DFT results

Within LDA against the same structure relaxed again, lithium aluminate [Pnma, #62] (compare: structure) is found to have a LDA energy above the lower-energy polymorph in the trial report of 33 meV/atom.
AlAsO4 [I41md] (compare: structure) was studied in LDA against the same structure relaxed again, where its LDA energy above the lower-energy polymorph in the trial report equals -90 meV/atom.